Calculated properties

1. tetragonal Cs$_{2}$Ca$_{2}$AsBi (space group P4mm): mBEEF hole mass (harmonic mean over directions) 1.392 m_e